First-principles data

In4Al4SbAs7 (P2) by HSE06 => theoretical bandgap 1.38 eV
Ba4Ni4CrO3(PO4)(P2O7)3 (P1) by r2SCAN+U (remark: the magnetic order is undecided) => maximum on-site magnetic moment 1.71 μB, magnetisation μ_0M 0.06 T, FM stabilisation energy against the most favourable competing order -17 meV per magnetic atom
Ti6Ru7Be (R-3), (3-2-12) face by r2SCAN => electron work function 4.51 eV
Zn2Al2S5 (P21) by r2SCAN => density 3.06 g/cm3, signed distance to the hull of all other phases (positive above) 15 meV/atom, cohesive energy 3.90 eV atom⁻¹
Cs4Pt3O3(TeO3)2 (P31m) by r2SCAN+rVV10 => bulk elastic modulus 37 GPa
Hf5Si3N (P6_3/mcm), (10-10) face by PBEsol => electron work function 4.41 eV
(NH4)3RbSn4Cl8F4 (P1) by HSEsol => theoretical direct band gap 3.89 eV, theoretical fundamental gap including spin–orbit effects 3.72 eV, density 2.81 g/cm3, signed distance to the hull of all other phases (positive above) 12 meV/atom
Li8Sn11RuBr32 (P1), (100) surface by r2SCAN => surface formation energy 0.04 J/m2
TlCaVO5 (C2/c) by r2SCAN => ΔE_f -2.28 eV atom⁻¹
HfSb5Se12 (P-1), (001) face, slab: large by r2SCAN+rVV10 => ΔE_ads(CO) with the XC functional of this run -0.67 eV
CoZr2N2Se2 (R-3m), (10-11) face by r2SCAN => surface formation energy 0.87 J/m2
K3SbO4 (P2/c) by r2SCAN+rVV10 => density 3.96 g/cm3, signed distance to the hull of all other phases (positive above) 25 meV/atom, cohesive energy 3.88 eV atom⁻¹